{"formula": "chalcopyrite MgSiN2", "xc": "r2SCAN meta-GGA", "heat of formation [eV/atom]": -1.3}
{"formula": "CuIrO2", "sg": "P-1", "xc": "r2SCAN meta-GGA", "heat of formation [eV/atom]": -0.6}
{"formula": "CuHgO2", "sg": "P21/c", "xc": "r2SCAN meta-GGA", "heat of formation [eV/atom]": -0.5}
{"formula": "Mn2In", "sg": "I4/mmm", "xc": "r2SCAN meta-GGA", "heat of formation [eV/atom]": 0.0}
{"formula": "InGaV2O6", "sg": "Pna21", "xc": "r²SCAN+U", "heat of formation [eV/atom]": -2.3}
{"formula": "BaHfO2(O2)", "sg": "P42/mmc", "xc": "r²SCAN+U", "heat of formation [eV/atom]": -2.9}
{"formula": "ErHfZnSi2", "sg": "P4/mbm", "xc": "r2SCAN meta-GGA", "heat of formation [eV/atom]": -0.7}
{"formula": "LaGa2P3", "sg": "Cmc21", "xc": "r²SCAN+rVV10", "heat of formation [eV/atom]": -0.7}
{"formula": "CuHf6O13", "sg": "P-1", "xc": "r2SCAN meta-GGA", "heat of formation [eV/atom]": -3.5}
{"formula": "CuNiHfO4", "sg": "P4122", "xc": "r²SCAN+U", "heat of formation [eV/atom]": -2.1}
{"formula": "NaMgSi3N5", "sg": "P21", "xc": "r2SCAN meta-GGA", "heat of formation [eV/atom]": -1.2}
{"formula": "MnAl2VS5", "sg": "P2/m", "xc": "r2SCAN meta-GGA", "heat of formation [eV/atom]": -1.2}